Simulation summary

Calculations on the etch step (*O)3SiH + H2O(g) → (*O)2SiH(OH) + *OH (H2O breaking the Si-O back bond) on hydroxylated α-cristobalite SiO2(101) surface with a single-silanol density of 4.9 OH/nm² (1.63 nm² cell) with rev-vdW-DF2//r2SCAN+rVV10 (remark: not checked against measurements) yield a reactant adsorption energy before reaction (negative means binding) of -0.63 eV, an energy of the product relative to the separated reactants of 0.49 eV and a reaction energy from the separated reactants to the product, at the best site found of -0.11 eV. With RPBE//r2SCAN+rVV10, we obtain for the reaction Si-H* + GaEt3 → Si-GaEt2* + C2H6 (ligand exchange on a hydrogen-ended surface) on dimerized silicon (100)-(2×1) with one Si–H bond per dimer atom (1.18 nm² cell) (remark: not checked against measurements) an E_ads before reaction (negative = bound) of 0.48 eV, an overall reaction energy ΔE (isolated reactants → isolated products) of -0.63 eV, a pre-desorption reaction energy E_rxn (vs. separated reactants) of -0.15 eV and a ΔE for desorption of the volatile product of -0.48 eV. With rev-vdW-DF2//r2SCAN+rVV10, we obtain for the ligand transfer F* + AlH(CH3)2 → H* + AlF(CH3)2, which hands H to a top Hf atom (originally bonded to 5 F and 3 O) on fluorinated m-HfO2(-111), F areal density 18.3 × 10¹⁴ cm⁻² (1.31 nm² cell) (remark: not checked against measurements; the starting site has a lower form; the surface is metastable, as it has a lower form) a reactant adsorption energy before reaction (negative means binding) of -1.50 eV. With HSE06-D3(BJ)//r2SCAN+rVV10, we obtain for the reaction Mg(C5H5)2(g) + H* → MgC5H5* + C5H6(g) (exchange with a surface group; the molecule's C atom bonds to the surface group's H atom, and the rest of the molecule stays on the surface) at a surface N atom on H-covered AlN(000-1) (H on three top atoms in four, 1.00 nm² cell) (remark: not checked against measurements) a reactant adsorption energy (negative if bound) of -1.07 eV, a reaction energy ΔE, separated reactants → separated products of -0.28 eV and a pre-desorption reaction energy, from separated reactants to adsorbed products of 0.09 eV. Calculations on the reaction N-AlEt2* + NH3 → N-AlEt(NH2)* + C2H6 (co-reactant's ligand exchange; following N-H* + AlEt3 → N-AlEt2* + C2H6; the grafted Al is bonded to one N and two NH2 of the surface) on β-Si3N4(0001) surface with 6.0 NH2/nm² and 6.0 NH/nm² (1.50 nm² cell) with HSE06-D3(BJ)//r2SCAN+rVV10 (remark: not checked against measurements) yield a reactant adsorption energy (negative if bound) of -0.34 eV, a reaction energy ΔE, separated reactants → separated products of -0.94 eV, a ΔE_rxn from the separated reactants to the separated products, at the most favourable site found of -1.18 eV, a pre-desorption reaction energy, from separated reactants to adsorbed products of -1.20 eV and an energy cost of desorbing the gaseous product from the surface of 0.26 eV. Calculations on the reaction SiCl2(g) + Cl* → SiCl3* (insertion in a surface bond) at a surface Si atom on Cl-covered Si0.75Ge0.25(001)-(2×1) under −1.0% epitaxial strain, commensurate with Si (2.36 nm² cell) with ωB97M-V//r2SCAN+rVV10 (remark: not checked against measurements; one random arrangement of the alloy) yield a reactant adsorption energy (negative if bound) of -0.30 eV and an E(product) − E(separated reactants) of -1.50 eV. With HSE06-D3(BJ)//r2SCAN+rVV10, we obtain for the etch step (*Si)2GeF2 + HF(g) → (*Si)GeF3 + *SiH (HF breaking the Ge-Si back bond; once the site has reacted with 1 F2) on F-terminated Si0.5Ge0.5(100)-(2×1) surface with one F per dimer atom (at a site where one Ge atom starts bonded to F at 1.72, F at 1.77, Si at 2.39, Si at 2.40 Å, 1.22 nm² cell) (remark: not checked against measurements; one random arrangement of the alloy) a reactant adsorption energy before reaction (negative means binding) of -0.42 eV and an energy of the product relative to the separated reactants of -0.08 eV. Calculations on the ligand transfer O* + Htfac → O-H* + tfac* (tfac = trifluoroacetylacetonate), which hands tfac to a top In atom (originally bonded to 5 O) on clean (111) surface of bixbyite In2O3 (1.78 nm² cell) with rev-vdW-DF2//r2SCAN+rVV10 (remark: not checked against measurements) yield a reactant adsorption energy before reaction (negative means binding) of -0.96 eV, an energy of the product relative to the separated reactants of -1.06 eV and a reaction energy (from the separated reactants to the product, in the surface's lowest form found) of -1.60 eV.